We ran HSE06 on Hf2Ti3VIn2C2 in Fmmm and found that its density of states within about 0.4 eV of the Fermi level is 0.493 states/eV per atom and its highest zone-centre vibration of the computed cell is 665.1 cm⁻¹.
We ran r²SCAN+D4 on AgAl4Au4Sr2Zn in C2/m (at a pressure of 0.5 GPa) and found that its density of states within about 0.4 eV of the Fermi level is 0.300 states/eV per atom.
When N3TaW2 in P31m is calculated with r²SCAN+SOC, the density of states within about 0.4 eV of the Fermi level is 0.491 states/eV per atom.
We ran PBEsol on Sr3Al2Se6 in I4/mmm and found that its density of states within about 0.4 eV of the Fermi level is 0.122 states/eV per atom, its elastic constant C11 is 64.85 GPa, its elastic constant C12 is 64.91 GPa, its elastic constant C13 is 23.92 GPa, its elastic constant C33 is 87.51 GPa and its elastic constant C44 is 10.31 GPa.
When Al2CFe2Y in P4/mmm is calculated with HSE06, the density of states within about 0.4 eV of the Fermi level is 0.236 states/eV per atom and the highest zone-centre vibration of the computed cell is 710.4 cm⁻¹.
We ran PBEsol on B4HfY in P6/mmm ((1,1) superlattice) and found that its density of states within about 0.4 eV of the Fermi level is 0.226 states/eV per atom, its shear modulus (Hill average) is 207.9 GPa, its Young's modulus (Hill average) is 470.4 GPa, its elastic constant C11 is 505.8 GPa, its elastic constant C12 is 47.89 GPa and its elastic constant C13 is 101.3 GPa.
When Ni4W in I4/m is calculated with HSE06, the density of states within about 0.4 eV of the Fermi level is 0.530 states/eV per atom.
When SnPbGe7Si in Cm is calculated with optPBE-vdW, the density of states within about 0.4 eV of the Fermi level is 0.100 states/eV per atom.
We ran r²SCAN-L on MgRuO4 in Pnc2 (-0.8% biaxial strain in the (001) plane) and found that its density of states within about 0.4 eV of the Fermi level is 0.657 states/eV per atom, its energy relative to the unstrained cell is 1.022 meV/atom and its mean in-plane stress, positive in tension is -1.783 GPa.
We ran optB88-vdW on BiSb3Sc4Te4 in I4mm (with the lattice vectors of Sc4BiSb3Se4) and found that its density of states within about 0.4 eV of the Fermi level is 0.430 states/eV per atom.
We ran mBEEF on Al3MnTiZr2 in P6mm (remark: doubtful) and found that its density of states within about 0.4 eV of the Fermi level is 0.540 states/eV per atom, its spin polarisation near the Fermi level is 17.07 % and its largest spin moment on one atom is 3.493 μB.
When La2Mn4AlGa3C2 in I4mm is calculated with r2SCAN, the density of states within about 0.4 eV of the Fermi level is 0.423 states/eV per atom, the spin polarisation near the Fermi level is 28.25 %, the highest zone-centre vibration of the computed cell is 499.8 cm⁻¹ and the largest spin moment on one atom is 2.938 μB.
When Al2Ir6Zn3Zr in Immm ((100) plane strained biaxially by -0.75%) is calculated with BLYP, the density of states within about 0.4 eV of the Fermi level is 0.237 states/eV per atom.
We ran BEEF-vdW on Y3PdLi2 in P4/mmm and found that its density of states within about 0.4 eV of the Fermi level is 1.011 states/eV per atom.
When AgCa2In4Pt in Amm2 is calculated with r²SCAN+SOC, the density of states within about 0.4 eV of the Fermi level is 0.360 states/eV per atom.
We ran r2SCAN on CoLuSi in P4/nmm and found that its density of states within about 0.4 eV of the Fermi level is 0.619 states/eV per atom and its highest zone-centre vibration of the computed cell is 374.3 cm⁻¹.
When orthorhombic GeNi is calculated with HSE06, the density of states within about 0.4 eV of the Fermi level is 0.207 states/eV per atom.
When Ir7NiTa4 in C2/m (+2% equibiaxial strain in (001), other strain components zero) is calculated with r2SCAN, the density of states within about 0.4 eV of the Fermi level is 0.558 states/eV per atom, the energy relative to the unstrained cell is 25.63 meV/atom and the mean in-plane stress, positive in tension is 13.04 GPa.
When Nb6SeTe in Pm-3 is calculated with HSE06, the density of states within about 0.4 eV of the Fermi level is 0.450 states/eV per atom, the shear modulus (Hill average) is 94.77 GPa, the Young's modulus (Hill average) is 240.7 GPa, the highest zone-centre vibration of the computed cell is 284.8 cm⁻¹, the energy of mixing from Nb3Te and Nb3Se in the Pm-3n structure is 17.17 meV/atom and the Poisson's ratio (Hill average) is 0.270.
When Cu2MgZn3 in Cmmm is calculated with r2SCAN, the density of states within about 0.4 eV of the Fermi level is 0.274 states/eV per atom and the highest zone-centre vibration of the computed cell is 307.3 cm⁻¹.
We ran r²SCAN+D3(BJ)-ATM on Nb2TaV3 in R-3m and found that its density of states within about 0.4 eV of the Fermi level is 1.204 states/eV per atom and its energy of mixing from NbV2 and NbTa2 in the Fd-3m structure is 9.377 meV/atom.
We ran PBEsol on Ir3Mo4Rh in I4/mmm and found that its density of states within about 0.4 eV of the Fermi level is 0.618 states/eV per atom, its shear modulus (Hill average) is 189.3 GPa, its Young's modulus (Hill average) is 476.9 GPa, its highest zone-centre vibration of the computed cell is 216.9 cm⁻¹, its energy of mixing from MoIr and MoRh in the P4/mmm structure is -3.070 meV/atom and its Poisson's ratio (Hill average) is 0.259.
We ran r2SCAN on AsBa2La2P in Imma and found that its density of states within about 0.4 eV of the Fermi level is 0.856 states/eV per atom.
We ran HISS on WTe3Se8 in R-3m (at 4 GPa) and found that its density of states within about 0.4 eV of the Fermi level is 0.281 states/eV per atom.
We ran PBEsol on Ta5NbC4 in P4/m and found that its density of states within about 0.4 eV of the Fermi level is 0.412 states/eV per atom, its shear modulus (Hill average) is 157.5 GPa, its Young's modulus (Hill average) is 402.0 GPa, its highest zone-centre vibration of the computed cell is 564.6 cm⁻¹, its energy of mixing from Nb3C2 and Ta3C2 in the P4/mbm structure is -0.807 meV/atom and its Poisson's ratio (Hill average) is 0.276.
We ran r2SCAN on AgCdLa4Mg6 in Fmm2 and found that its density of states within about 0.4 eV of the Fermi level is 0.782 states/eV per atom.
When Ca3O4Ta in P2/c is calculated with r2SCAN, the density of states within about 0.4 eV of the Fermi level is 0.140 states/eV per atom.
We ran r2SCAN on IrNiSc2 in Cmmm and found that its density of states within about 0.4 eV of the Fermi level is 0.496 states/eV per atom and its highest zone-centre vibration of the computed cell is 288.4 cm⁻¹.
We ran HSE06 on AlB2-type B2Mn (uniaxial strain ∥ [1-100]: -0.75%) and found that its density of states within about 0.4 eV of the Fermi level is 0.086 states/eV per atom, its highest zone-centre vibration of the computed cell is 944.1 cm⁻¹, its largest spin moment on one atom is 3.602 μB, its energy relative to the unstrained cell is 0.687 meV/atom and its uniaxial stress, positive in tension is -3.653 GPa. Experimentally, unstrained B2Mn (P6/mmm) has an ordered moment of 2.6 μB (for Mn, 77 K).
We ran PBEsol on HfMg2Zn2Zr7 in I4mm and found that its density of states within about 0.4 eV of the Fermi level is 0.924 states/eV per atom, its shear modulus (Hill average) is 31.89 GPa, its Young's modulus (Hill average) is 84.37 GPa, its highest zone-centre vibration of the computed cell is 229.0 cm⁻¹, its energy of mixing from MgZr4Zn and MgHf4Zn in the P4/mmm structure is -0.292 meV/atom and its Poisson's ratio (Hill average) is 0.323.
When MgSi2YZn in Pmmm is calculated with AM05, the density of states within about 0.4 eV of the Fermi level is 0.329 states/eV per atom.
We ran HISS on Ca4Ni3RuZn2 in Cm and found that its density of states within about 0.4 eV of the Fermi level is 0.322 states/eV per atom and its energy of mixing from Ca2ZnNi2 and Ca2ZnRu2 in the Immm structure is 51.78 meV/atom.